Calculated properties

ferroelectric LN, Rh-for-Li substitution by DD-RSH-CAM (remark: this charge state isn't settled) => nearest-neighbour distance d$_{NN}$ of Rh (neighbour: O), charge 0 2.27 angstrom, off-center displacement of Rh (charge state 0) 0.19 angstrom, nearest-neighbour distance d$_{NN}$ of Rh (neighbour: O), charge -2 2.00 angstrom, off-center displacement of Rh (charge state -2) 0.92 angstrom